First-principles data

Task: estimate the DFT-r2SCAN result for a Si substitutional on Se (Si_Se) in NaCl-type tin monoselenide (1 of 16 replaced).
Answer: theoretical electronic gap between occupied and empty levels 0.000 eV

Q: What does rVV10 give for a nanosheet of USbAsO6 (Cm) (N = 2 layers) (remark: doubtful)?
A: The CBM depth below vacuum is 4.49 eV.

Q: What does DFT-r2SCAN give for the (11-20) surface of K3Na3Bi2 (P3m1) (11.3 Å film)?
A: The surface energy is 0.30 J/m².

Q: What does r2SCAN+rVV10 give for a Co4ZrGe6(100) slab (I-42m) (t_film = 9.2 Å)?
A: The surface energy is 1.97 J/m².

Task: estimate the M05 result for a neutral Mg vacancy in MgIn2Se4 (P-42m) (28-atom cell).
Answer: theoretical largest energy gap near the Fermi level 2.680 eV, theoretical electronic gap between occupied and empty levels 2.680 eV, cell spin magnetic moment 2 Bohr magnetons and highest spin magnetic moment among all atomic sites 0.330 Bohr magnetons

Q: What does DFT (LDA) give for TaGeTe4 (Cmc21)?
A: The near-Fermi-level density of states (DOS, window half-width ≈ 0.4 eV) is 0.415 states/eV per atom.

Task: estimate the HSE06+BSE result for ordered Al0.5Ga0.5NbO4 (Cm).
Answer: binding energy E_b of the lowest-energy direct exciton 1.094 eV, E_X (lowest bright state) 4.664 eV and refractive index at λ = 589 nm from the Bethe–Salpeter equation 2.111

Q: What does DFT-PBEsol give for Pb substituting for Al (site 2 of 2) in SrAl2Te4 (P4/nbm) (1 in 8)?
A: The energy of substitution is 1.35 eV.